Simulation summary

polar orthorhombic (Pca21) HfO2 with Al on 6.25% of the cation sites and compensating vacancies on 1.56% of the O sites, (111) film at +2% biaxial strain, one quasi-random Hf30Al2O63 cell, uniform polarization reversal through the tetragonal structure by r²SCAN+rVV10 (remark: this method missed its lab check; the tetragonal structure is distorted; real films switch at far lower fields) -> intrinsic coercive field from the path's steepest slope (forward) 13.1 MV/cm, intrinsic coercive field from the path's steepest slope (backward) 7.6 MV/cm
wurtzite GaN with Sc on 16.7% of the cation sites, (0001) film at +3% biaxial strain, one quasi-random Ga40Sc8N48 cell, uniform polarization reversal through the layered hexagonal structure by PBEsol (remark: the same calculation in r2SCAN+rVV10 missed its lab check; real films switch at far lower fields) -> intrinsic coercive field from the path's steepest slope (forward) 23.4 MV/cm, intrinsic coercive field from the path's steepest slope (backward) 23.4 MV/cm
Pca2₁ HfO2 with 3.12% Mg on cation sites, compensated by vacancies on 1.56% of O sites, (111) epitaxial film, biaxial strain of 0%, alloy modelled by one Hf31MgO63 SQS, spatially uniform switching where the spacer layers turn polar and the polar layers turn into spacers by r2SCAN (remark: the same calculation in r2SCAN+rVV10 missed its lab check; another path to the same state is lower; real films switch at far lower fields) -> intrinsic coercive field from the path's steepest slope (forward) 13.3 MV/cm, intrinsic coercive field from the path's steepest slope (backward) 9.8 MV/cm
polar orthorhombic (Pca21) ZrO2 with Ca on 3.12% of the cation sites and compensating vacancies on 1.56% of the O sites, (001) film at -3% biaxial strain, one quasi-random Zr31CaO63 cell, uniform polarization reversal with oxygen crossing the cation planes, through Pbcm by r2SCAN (remark: the same calculation in r2SCAN+rVV10 missed its lab check; real films switch at far lower fields) -> intrinsic coercive field from the path's steepest slope (forward) 15.8 MV/cm, intrinsic coercive field from the path's steepest slope (backward) 17.1 MV/cm
Pca2_1 Hf0.5Zr0.5O2:(Y,Ge) with 6.25% Y and 3.12% Ge on the cation sublattice and 1.56% charge-compensating V_O on the O sublattice, at zero stress, one Zr15Hf14Y2GeO63 SQS realization, spatially uniform switching, roles of polar and spacer layers exchanged by r2SCAN (remark: the same calculation in r2SCAN+rVV10 missed its lab check; real films switch at far lower fields) -> intrinsic coercive field from the path's steepest slope (forward) 8.0 MV/cm, intrinsic coercive field from the path's steepest slope (backward) 5.6 MV/cm
HfO2 (Pca2₁), (111) film, +3% biaxial strain, homogeneous switching with exchange of the polar and spacer layers by r²SCAN+rVV10 (remark: this method missed its lab check; real films switch at far lower fields) -> intrinsic coercive field from the path's steepest slope (forward) 11.1 MV/cm, intrinsic coercive field from the path's steepest slope (backward) 11.1 MV/cm
wz-ZnO with a cation-site Mg concentration of 50%, (0001) film, +2% biaxial strain, Zn24Mg24O48 SQS cell, homogeneous polarization switching via the h-BN-like structure by PBEsol (remark: the same calculation in r2SCAN+rVV10 missed its lab check; real films switch at far lower fields) -> intrinsic coercive field from the path's steepest slope (forward) 10.8 MV/cm, intrinsic coercive field from the path's steepest slope (backward) 10.9 MV/cm
w-GaN:(Zn,O) with Zn substituting 4.17% of cations and O substituting 4.17% of anions, cell relaxed to zero stress, single Ga46Zn2N46O2 SQS, all units switched together via the layered hexagonal phase by PBEsol (remark: the same calculation in r2SCAN+rVV10 missed its lab check; real films switch at far lower fields) -> intrinsic coercive field from the path's steepest slope (forward) 38.1 MV/cm, intrinsic coercive field from the path's steepest slope (backward) 38.0 MV/cm
wurtzite polymorph of AlN with 4.17 vacancies per 100 cation sites charge-balanced by 4.17 vacancies per 100 N sites, zero stress, Al46N46 supercell, homogeneous polarization switching via the layered hexagonal phase by LDA (remark: the same calculation in r2SCAN+rVV10 missed its lab check; real films switch at far lower fields) -> intrinsic coercive field from the path's steepest slope (forward) 22.8 MV/cm, intrinsic coercive field from the path's steepest slope (backward) 22.8 MV/cm
Pca2₁ Hf0.5Zr0.5O2 with 6.25% Ni on cation sites, compensated by vacancies on 3.12% of O sites, at zero stress, one Hf15Zr15Ni2O62 SQS realization, spatially uniform switching, roles of polar and spacer layers exchanged by r²SCAN+rVV10 (remark: this method missed its lab check; real films switch at far lower fields) -> intrinsic coercive field from the path's steepest slope (forward) 9.8 MV/cm, intrinsic coercive field from the path's steepest slope (backward) 6.5 MV/cm
polar orthorhombic (Pca21) ZrO2 with Y on 6.25% of the cation sites and compensating vacancies on 1.56% of the O sites, (001) film at -2% biaxial strain, one quasi-random Zr30Y2O63 cell, uniform polarization reversal with the polar and spacer layers swapping roles by PBEsol (remark: the same calculation in r2SCAN+rVV10 missed its lab check; real films switch at far lower fields) -> intrinsic coercive field from the path's steepest slope (forward) 7.8 MV/cm, intrinsic coercive field from the path's steepest slope (backward) 5.8 MV/cm
wz-Al0.67Sc0.33N with a cation-site B concentration of 16.7%, (0001) film, -3% biaxial strain, Al24Sc16B8N48 SQS cell, homogeneous polarization switching via the h-BN-like structure by LDA (remark: the same calculation in r2SCAN+rVV10 missed its lab check; real films switch at far lower fields) -> intrinsic coercive field from the path's steepest slope (forward) 30.9 MV/cm, intrinsic coercive field from the path's steepest slope (backward) 29.3 MV/cm